r2SCAN+rVV10 shifted to the HSE06 gap gives Rb3Ge2Br7 (P21/c) a refractive index n at 7° from [100] (λ = 589 nm) of 1.99, a refractive index (589 nm, nearly ⊥ ab plane) of 2.03 and a real part of the refractive index for E ∥ b at 589 nm of 2.08.
r2SCAN shifted to the HSE06 gap predicts that Sr3SeO6 (R-3) has a refractive index at 589 nm (E ⊥ c) of 1.87 and a refractive index along the c axis at 589 nm of 1.86.
r2SCAN shifted to the HSE06 gap gives BeZnF4 (I-4) a refractive index at 589 nm (E ⊥ c) of 1.31 and a refractive index along the c axis at 589 nm of 1.30.
r2SCAN+rVV10 shifted to the HSE06 gap gives C6H8Br2Cl4N4Pd (C2/c) a refractive index n at 16° from [100] (λ = 589 nm) of 1.70, a real part of the refractive index for E ∥ b at 589 nm of 1.75 and a principal index of refraction at λ = 589 nm with vibration direction 41° from c of 1.95.
r2SCAN shifted to the HSE06 gap predicts that PtFrAtO6 (P312) has a refractive index at 589 nm (E ⊥ c) of 3.35 and a refractive index along the c axis at 589 nm of 2.06.
r2SCAN+rVV10 shifted to the HSE06 gap gives In2Tl2TeSe3 (Fmm2) an index of refraction for a-polarized light (589 nm) of 3.61, a real part of the refractive index for E ∥ b at 589 nm of 3.66 and a refractive index along the c axis at 589 nm of 3.73.
r2SCAN shifted to the HSE06 gap gives AcH(CN2) (P21/m) a principal index of refraction at λ = 589 nm with vibration direction 45° from c of 1.89, a real part of the refractive index for E ∥ b at 589 nm of 1.97 and a refractive index n at 31° from [100] (λ = 589 nm) of 2.48.
r2SCAN shifted to the HSE06 gap + spin-orbit coupling predicts that BIBO (BiB3O6) has a real part of the refractive index for E ∥ b at 589 nm of 1.80, a principal index of refraction at λ = 589 nm with vibration direction 52° from c of 1.82 and a refractive index n at 36° from [100] (λ = 589 nm) of 1.94. Measurements on it find a refractive index of 1.9518 (at 589 nm, greatest principal value).
r2SCAN shifted to the HSE06 gap predicts that IrSr2BaO6 (P21/c) has a refractive index along the c axis at 589 nm of 2.47, a real part of the refractive index for E ∥ b at 589 nm of 2.53 and a n(589 nm) for E ⊥ bc of 2.68.
r2SCAN+rVV10 shifted to the HSE06 gap gives Ga2Te2ICl (Cm) a principal index of refraction at λ = 589 nm with vibration direction 20° from c of 2.47, a refractive index n at 23° from [100] (λ = 589 nm) of 2.57 and a real part of the refractive index for E ∥ b at 589 nm of 2.78.
r2SCAN+U shifted to the HSE06 gap predicts that Fe3OF5 (P1) has a principal refractive index at 589 nm (20° from b) of 1.71, a refractive index n at 22° from [100] (λ = 589 nm) of 1.77 and a principal index of refraction at λ = 589 nm with vibration direction 12° from c of 1.91.
r2SCAN+rVV10 shifted to the HSE06 gap gives C16H8Cl2N6NiO4 (P-1) a refractive index n at 28° from [100] (λ = 589 nm) of 1.68, a principal refractive index at 589 nm (28° from b) of 2.19 and a principal index of refraction at λ = 589 nm with vibration direction 8° from c of 2.37.
r2SCAN+rVV10 shifted to the HSE06 gap predicts that SnZnBa2Se5 (Cmc21) has an index of refraction for a-polarized light (589 nm) of 2.98, a real part of the refractive index for E ∥ b at 589 nm of 2.80 and a refractive index along the c axis at 589 nm of 2.71.
r2SCAN shifted to the HSE06 gap predicts that Ta3LaO9 (C2/m) has a refractive index n at 47° from [100] (λ = 589 nm) of 2.15, a principal index of refraction at λ = 589 nm with vibration direction 12° from c of 2.15 and a real part of the refractive index for E ∥ b at 589 nm of 2.16.
r2SCAN+rVV10 shifted to the HSE06 gap gives RhTb6Br10 (P-1) a refractive index n at 14° from [100] (λ = 589 nm) of 1.74, a principal index of refraction at λ = 589 nm with vibration direction 36° from c of 2.04 and a principal refractive index at 589 nm (56° from b) of 2.28.
r2SCAN shifted to the HSE06 gap + spin-orbit coupling predicts that Li2ZnAt4 (I-42m) has a refractive index at 589 nm (E ⊥ c) of 2.31 and a refractive index along the c axis at 589 nm of 2.30.
r2SCAN+rVV10 shifted to the HSE06 gap predicts that anti-Ruddlesden-Popper Sr4P2O (I4/mmm) has a refractive index at 589 nm (E ⊥ c) of 3.00 and a refractive index along the c axis at 589 nm of 2.71.
r2SCAN shifted to the HSE06 gap predicts that In2NaF7 (Cmmm) has an index of refraction for a-polarized light (589 nm) of 1.45, a real part of the refractive index for E ∥ b at 589 nm of 1.45 and a refractive index along the c axis at 589 nm of 1.44.
r2SCAN shifted to the HSE06 gap predicts that DySm2Li3S6 (C2/m) has a refractive index along c* at a wavelength of 589 nm of 2.38, a real part of the refractive index for E ∥ b at 589 nm of 2.51 and an index of refraction for a-polarized light (589 nm) of 2.51.
r2SCAN shifted to the HSE06 gap predicts that Ba2Mn2S5 (C2/m) has a real part of the refractive index for E ∥ b at 589 nm of 2.52, a principal index of refraction at λ = 589 nm with vibration direction 14° from c of 2.66 and a refractive index n at 10° from [100] (λ = 589 nm) of 2.78.
r2SCAN shifted to the HSE06 gap gives CuTb3SiS7 (P63) a refractive index at 589 nm (E ⊥ c) of 2.75 and a refractive index along the c axis at 589 nm of 2.65.
r2SCAN shifted to the HSE06 gap predicts that Sr2BeSi2O7 (P-421m) has a refractive index at 589 nm (E ⊥ c) of 1.66 and a refractive index along the c axis at 589 nm of 1.69.
r2SCAN shifted to the HSE06 gap gives ThLiCsO3 (Cmcm) an index of refraction for a-polarized light (589 nm) of 1.90, a real part of the refractive index for E ∥ b at 589 nm of 1.79 and a refractive index along the c axis at 589 nm of 1.83.
r2SCAN shifted to the HSE06 gap gives RbGa3(SeO3)2F6 (P63mc) a refractive index at 589 nm (E ⊥ c) of 1.66 and a refractive index along the c axis at 589 nm of 1.58.